Sr2MgSb2 (Cmc2_1, No. 36) was studied in HSEsol, where its total magnetic moment per atom equals 0.00 Bohr magnetons per atom.
Ag2IrF6 (C2/m) was studied in r2SCAN meta-GGA (remark: the magnetic order is undecided), where its total magnetic moment per atom equals 0.11 Bohr magnetons per atom.
KBaBP2O8 (Cc) was studied in r2SCAN meta-GGA, where its total magnetic moment per atom equals 0.00 Bohr magnetons per atom.
HfZrO (P2_1/c, No. 14) was studied in r2SCAN meta-GGA, where its total magnetic moment per atom equals 0.00 Bohr magnetons per atom.
Ca4SnS5 (I4/mmm) was studied in HSE06 hybrid DFT, where its total magnetic moment per atom equals 0.00 Bohr magnetons per atom.
Na4CuO3 (Cc, No. 9) was studied in r²SCAN+U (remark: the magnetic order is undecided), where its total magnetic moment per atom equals 0.12 Bohr magnetons per atom.
Within r2SCAN meta-GGA, Sc2Ni2Ge3 (Cmcm) is found to have a total magnetic moment per atom of 0.00 Bohr magnetons per atom.
BaY2NiO5 (Immm, No. 71) was studied in r2SCAN meta-GGA, where its total magnetic moment per atom equals 0.00 Bohr magnetons per atom.
Within r2SCAN meta-GGA, ErPtGe (Pnma, No. 62) (remark: 4f moments left out) is found to have a total magnetic moment per atom of 0.00 Bohr magnetons per atom.
Within r2SCAN meta-GGA, Sr3Nb2O7 (P42/mnm) is found to have a total magnetic moment per atom of 0.00 Bohr magnetons per atom.
Ga2SnBi2 (I4/mmm, No. 139) was studied in r²SCAN+rVV10, where its total magnetic moment per atom equals 0.00 Bohr magnetons per atom.
vanadium digermanide (P6_222, No. 180) was studied in r2SCAN meta-GGA, where its total magnetic moment per atom equals 0.14 Bohr magnetons per atom.
Within r²SCAN+rVV10, Cu2InAlTe4 (I-42m) is found to have a total magnetic moment per atom of 0.00 Bohr magnetons per atom.
PtAlO4 (I4_1md, No. 109) was studied in r2SCAN meta-GGA, where its total magnetic moment per atom equals 0.17 Bohr magnetons per atom.
Within r2SCAN meta-GGA, NaCaSiO3(OH) (P2_1, No. 4) is found to have a total magnetic moment per atom of 0.00 Bohr magnetons per atom.
Nd5Mg (R32, No. 155) was studied in r²SCAN+rVV10 (remark: 4f moments left out), where its total magnetic moment per atom equals 0.00 Bohr magnetons per atom.